r²SCAN+rVV10 gives one CO molecule in As₂Se₃ (amorphous) (at the limiting aperture of a single model cell, centered 2.23 Å from the closest atom of the undeformed glass, with a nearest contact of 3.00 Å from diffusant C to network Se) (remark: not checked against measurements; a learned potential made the glass; a lower path may be missing) a barrier to permeation (highest point of the easiest path through the glass, relative to the free gas) of 0.86 eV, a barrier to diffusion (highest point of the easiest path through the glass, relative to the lowest site) of 0.96 eV and a zero-point correction to the barrier to permeation of 0.03 eV.